DFT results

first TS on the Si–O cleavage pathway for F⁻ attack on the SiO2 model cluster Si(OH)2F-OSi(OH)3 in aqueous solution, no further explicit waters, etchant at 1 mol/L, associative path; at this point: Si-F forms by B3LYP-D4/C-PCM → length of the Si–O bond to the leaving group 1.629 Å, abs(ν_imag) 192 1/cm, Si···F distance for the bond being formed 2.305 Å, angle between the incoming and leaving groups at the reaction center 86 °
gas-phase formation of SiI2(OCH3)2 and H2 from SiHI2OCH3 and CH3OH by protonolysis by ωB97X-D3(BJ) → new Si–O bond length in the first product 1.61 Å, MBO(Si–O) for the new bond in the first product 1.31, q_Hirshfeld(Si) in product 1 0.38 e, H–H bond distance (new bond, second product) 0.76 Å, order of the new H–H bond in the second reaction product from Mayer analysis 1.00